{"compound": "tBuCOOH adsorbed on bare Cu(111)", "system": "adsorbed without dissociation, 1.14/nm²", "method": "r2SCAN+rVV10", "shortest O_ads–Cu_surf bond distance [Å]": 2.07, "largest C-O bond length change, adsorbed minus free molecule [Å]": -0.035, "largest O-H bond length change, adsorbed minus free molecule [Å]": 0.021}
{"compound": "HCOOH on clean Cu2O(111)", "system": "adsorbed without dissociation, 0.81/nm²", "method": "r2SCAN+rVV10", "remark": "partly dissociated, with a bond stretched by over 18%", "shortest O_ads–Cu_surf bond distance [Å]": 1.85, "shortest H_ads–O_surf bond distance [Å]": 1.26, "shortest hydrogen bond (O-H···O), adsorbate H to acceptor [Å]": 1.26, "largest O-H bond length change, adsorbed minus free molecule [Å]": 0.186, "largest C-O bond length change, adsorbed minus free molecule [Å]": -0.075, "largest C-H bond length change, adsorbed minus free molecule [Å]": -0.001}